compound & space group & system & functional & lowest zone-center optical phonon frequency (negative if imaginary) [1/cm] \\
\hline
CdTiSi₂O₇ & C2 & - & MACE-MPA-0 (machine-learned potential) & 11.00 \\
Ti₂TaRh₆Pt₃ & Pmm2 & - & PET-OMat-S (machine-learned potential) & 81.64 \\
TaNbAs₂ & Imm2 & ε_biax = -0.5% in the (001) plane & DFT (r2SCAN) & 133.0 \\
Zr₂CN & P4/mmm & +1.5% [001] uniaxial strain & DFT (LDA) & 215.2 \\